formula & symmetry & case & theory & remark & result \\
\hline
ScB$_{6}$As$_{7}$ & R3 & in the AlB$_{6}$As$_{7}$ lattice & DFT-r2SCAN & - & modulus of rigidity (Hill average) 50.33 GPa; Young's modulus (Voigt–Reuss–Hill average) 133.9 GPa; single-crystal elastic constant C11 188.1 GPa; single-crystal elastic constant C12 87.48 GPa; single-crystal elastic constant C13 96.01 GPa \\
AgCd$_{2}$AlTe$_{4}$ & I$\bar{4}$2m & - & DFT-PBEsol & - & modulus of rigidity (Hill average) 15.56 GPa; Young's modulus (Voigt–Reuss–Hill average) 41.90 GPa; single-crystal elastic constant C11 58.89 GPa; single-crystal elastic constant C12 38.60 GPa; single-crystal elastic constant C13 39.14 GPa \\
Hf$_{4}$AlC$_{2}$As & P$\bar{6}$m2 & - & MACE-MPA-0 (machine-learned potential) & - & modulus of rigidity (Hill average) 91.14 GPa; Young's modulus (Voigt–Reuss–Hill average) 226.6 GPa; single-crystal elastic constant C11 259.0 GPa; single-crystal elastic constant C12 90.69 GPa; single-crystal elastic constant C13 95.66 GPa; single-crystal elastic constant C33 242.6 GPa \\
Np2Pt2Sn & P4/mbm & - & MACE-MPA-0 (machine-learned potential) & - & modulus of rigidity (Hill average) 31.42 GPa; Young's modulus (Voigt–Reuss–Hill average) 85.95 GPa; single-crystal elastic constant C11 141.6 GPa; single-crystal elastic constant C12 86.62 GPa; single-crystal elastic constant C13 95.38 GPa; single-crystal elastic constant C33 138.1 GPa \\
Ta3MoSi2 & Fmm2 & - & PET-MAD-S 1.6 (machine-learned potential) & - & modulus of rigidity (Hill average) 112.5 GPa; Young's modulus (Voigt–Reuss–Hill average) 281.0 GPa; Poisson's ratio from the Hill-averaged bulk and shear moduli 0.249; longitudinal sound velocity v$_{l}$ (polycrystalline) 5.214 km s⁻¹; transverse acoustic velocity v$_{T}$ in polycrystalline form 3.014 km s⁻¹; Debye temperature (elastic) 399.2 K \\
Ta$_{5}$Al & C2/m & - & PET-OMat-S (machine-learned potential) & - & modulus of rigidity (Hill average) 50.76 GPa; Young's modulus (Voigt–Reuss–Hill average) 138.4 GPa; Poisson's ratio from the Hill-averaged bulk and shear moduli 0.363; longitudinal sound velocity v$_{l}$ (polycrystalline) 4.058 km s⁻¹; transverse acoustic velocity v$_{T}$ in polycrystalline form 1.883 km s⁻¹; Debye temperature (elastic) 240.9 K \\
Ni$_{5}$Sn & C2/m & - & MACE-MPA-0 (machine-learned potential) & - & modulus of rigidity (Hill average) 67.33 GPa; Young's modulus (Voigt–Reuss–Hill average) 178.7 GPa; Poisson's ratio from the Hill-averaged bulk and shear moduli 0.327; longitudinal sound velocity v$_{l}$ (polycrystalline) 5.302 km s⁻¹; transverse acoustic velocity v$_{T}$ in polycrystalline form 2.687 km s⁻¹; Debye temperature (elastic) 389.2 K \\
Ag$_{2}$CaCl$_{4}$ & C2/m & in the Ag$_{2}$CaBr$_{4}$ lattice & DFT-PBEsol & - & modulus of rigidity (Hill average) 5.51 GPa; Young's modulus (Voigt–Reuss–Hill average) 13.79 GPa; Poisson's ratio from the Hill-averaged bulk and shear moduli 0.251; longitudinal sound velocity v$_{l}$ (polycrystalline) 2.251 km s⁻¹; transverse acoustic velocity v$_{T}$ in polycrystalline form 1.298 km s⁻¹ \\
MnMo$_{7}$ & P4/mmm & - & PET-OMat-S (machine-learned potential) & - & modulus of rigidity (Hill average) 100.7 GPa; Young's modulus (Voigt–Reuss–Hill average) 262.2 GPa; single-crystal elastic constant C11 351.7 GPa; single-crystal elastic constant C12 171.0 GPa; single-crystal elastic constant C13 139.2 GPa; single-crystal elastic constant C33 383.3 GPa \\
YCo$_{2}$As$_{2}$ & I4/mmm & - & PET-OMat-S (machine-learned potential) & - & modulus of rigidity (Hill average) 58.39 GPa; Young's modulus (Voigt–Reuss–Hill average) 149.8 GPa; single-crystal elastic constant C11 208.3 GPa; single-crystal elastic constant C12 64.41 GPa; single-crystal elastic constant C13 79.53 GPa; single-crystal elastic constant C33 172.7 GPa \\
Sn$_{3}$PtSSe$_{7}$ & Cm & - & rVV10 & - & modulus of rigidity (Hill average) 19.37 GPa; Young's modulus (Voigt–Reuss–Hill average) 49.72 GPa; Poisson's ratio from the Hill-averaged bulk and shear moduli 0.283 \\
ordered In$_{0.5}$Ga$_{0.5}$As & Pmm2 & - & PET-OMat-S (machine-learned potential) & doubtful: the cell is unstable against strain in DFT & modulus of rigidity (Hill average) 15.08 GPa; Young's modulus (Voigt–Reuss–Hill average) 41.65 GPa; Poisson's ratio from the Hill-averaged bulk and shear moduli 0.381; longitudinal sound velocity v$_{l}$ (polycrystalline) 3.503 km s⁻¹; transverse acoustic velocity v$_{T}$ in polycrystalline form 1.535 km s⁻¹; Debye temperature (elastic) 185.0 K \\